Calculated properties

Formula & Symmetry & Case & Functional & Remark & Result \\
\hline
CaPt3Ge & P4/nmm & - & r2SCAN & - & volume per atom 18 Å3/atom \\
LiMn15Sb16Sr8 & Cm & - & r²SCAN+rVV10 & - & modulus of rigidity (G) 24 GPa; Young modulus 62 GPa \\
Ge3Ni5 & C2/c & - & r²SCAN, from the Fermi surface & - & average Drude plasma frequency 3.47 eV \\
HfNb4Sb4(110) & I4/m & - & r2SCAN & - & vacuum work function 4.2 eV \\
AlCoNi6 & Fm-3m & - & r2SCAN & - & average formation energy E_f for a vacancy set 1.69 eV \\
Mg32NaPt16Sn15 & Fmm2 & - & PBEsol & - & crystallographic density Dx 7.64 g/cm^3; E_compound − E_competing phases 26 meV atom⁻¹; total density of states (TDOS) at EF 0.18 per eV per atom \\
CaAu2O4 & I41/a & - & r2SCAN & - & crystallographic density Dx 9.09 g/cm^3; E_compound − E_competing phases -215 meV atom⁻¹; cohesive energy Ec 4.14 eV per atom \\
BiMg31P32Ru32 & Cm & - & PBEsol & - & volume per atom 15 Å3/atom \\
Ag3BaSr & Cmcm & - & r2SCAN & - & formation energy per atom -0.3 eV per atom \\
B2GeIr5Mg2 & P4/mbm & - & r2SCAN & - & total magnetic moment per atom 0.0 μB/atom \\
ordered MgTe0.25Se0.75 & R3m & - & r2SCAN & - & bulk modulus K 46 GPa \\
In2SeS2 & I41/amd & - & r2SCAN & - & crystallographic density Dx 5.02 g/cm^3; E_compound − E_competing phases -4 meV atom⁻¹; cohesive energy Ec 3.38 eV per atom \\
GeLi2O5V & P4/nmm & - & r²SCAN+U & - & volume per atom 11 Å3/atom \\
Au2PtSc8 & C2/m & - & r2SCAN & - & volume per atom 21 Å3/atom \\
La4Ni2Ru & I-42d & - & r2SCAN & - & formation energy per atom -0.2 eV per atom \\
Bi2Ga4S9 & P21/m & (201) surface & r²SCAN+rVV10 & perhaps lowered by a distortion & specific surface energy 0.4 J/m2 \\
Er3Ag4Sn4 & Immm & - & r2SCAN & - & volume per atom 23 Å3/atom \\
AlBCaO4 & Ccc2 & - & r2SCAN & - & crystallographic density Dx 2.61 g/cm^3; E_compound − E_competing phases 10 meV atom⁻¹; cohesive energy Ec 6.46 eV per atom \\
O12P2SScTa & Cc & - & r2SCAN & - & total magnetic moment per atom 0.0 μB/atom \\
CsNa6Au2 & R-3m & - & r²SCAN+rVV10 & - & crystallographic density Dx 3.76 g/cm^3; E_compound − E_competing phases 57 meV atom⁻¹; cohesive energy Ec 1.79 eV per atom; total density of states (TDOS) at EF 0.36 per eV per atom \\
Ba2Nb2O7 & C2/m & - & HSE06 & - & calculated band gap 5.8 eV \\
ordered Ca5Ge2.25Si0.75O11 & P1 & - & HSE06 & - & crystallographic density Dx 3.62 g/cm^3; E_compound − E_competing phases 22 meV atom⁻¹ \\
LuNaO6Ti2 & Pmn21 & - & r2SCAN & - & calculated band gap 2.9 eV \\
Fe8O9 & P-1 & - & r²SCAN+U & - & OH adsorption free energy 0.49 eV; η_OER 0.85 V; reaction free energy of the OH* → O* step 2.08 eV; absolute deviation of ΔG_O − ΔG_OH from 1.6 eV 0.48 eV \\
Ca9O2Sn3 & P-3m1 & - & r²SCAN+rVV10 & - & Wulff shape elongation 1; flatness of the Wulff polyhedron 1; Wulff area fraction of the main facet family 36 %; surface energy weighted by Wulff facet area fractions 0.953 J/m2; formation energy of a 5 nm nanoparticle -1.284 eV per atom; Wulff crystal sphericity 0.95 \\
Ca2ZnP2 & Cmc21 & - & r2SCAN & - & formation energy per atom -1.2 eV per atom \\
Co16InSi15(110) & Fm-3m & - & r2SCAN & - & specific surface energy 1.0 J/m2 \\
Pd2Cu3 & P4/mmm & (110) surface & the study of adsorption in HSE06 (starting from r²SCAN's structures) & - & DFT-HSE06 adsorption energy of atomic hydrogen -0.56 eV; ΔE_ads(CO) at the HSE06 level -1.569 eV; HSE06 adsorption energy of H relative to that of CO 1.00 eV \\
Br3CdK & C2/c & - & r²SCAN+rVV10 & - & formation energy per atom -1.4 eV per atom \\
ReTiW & I4mm & - & r²SCAN+rVV10 & - & volume per atom 15 Å3/atom \\
Al15Ba2Mg2 & R-3m & - & r2SCAN & - & volume per atom 20 Å3/atom \\
Mg6O8Ti & Fm-3m & - & r2SCAN & - & formation energy per atom -3.1 eV per atom \\